First-principles data

R-3m Bi2Te3(0001) on Pnma YCuS2(001) by r²SCAN+rVV10 with HSE06 band edges → valence band discontinuity ΔEv (positive if higher in Bi2Te3) 0.43 eV, conduction band discontinuity ΔEc (positive if higher in Bi2Te3) -2.13 eV
Bi3ScO6 (space group R-3), Bi on Sc's site, site 3a at 0 0 0, in the growth that favours it most by r²SCAN with HSE06 band edges (remark: further charges may be stable) → formation energy E_f of the defect with charge +1 for a Fermi level at the top of the valence band -0.21 eV, formation energy E_f of the defect with charge 0 for a Fermi level at the top of the valence band 0.90 eV
tetragonal SrLa2MgIr (space group P4/mmm) by r²SCAN → zz component of the La electric-field-gradient tensor in its principal axis system -8.75 ×10²¹ V/m², asymmetry parameter of the electric field gradient at La 0.31
orthorhombic Ti4CoNi3 (space group Pmma) by r²SCAN + spin-orbit coupling → MCA constant 0.025 MJ/m³, magnetic anisotropy ΔE 0.017 meV per magnetic atom